First-principles data

| crystal | symmetry | method | result |
|---|---|---|---|
| ordered Ba2.5Sr0.5MgSi2O8 | #156 | r²SCAN | D_calc 5.07 g cm⁻³; decomposition energy (negative if stable) 9 meV per atom; E_coh 6.05 eV/atom |
| Ga14TcSiN16 | #8 | r²SCAN | heat of formation -0.54 eV/atom |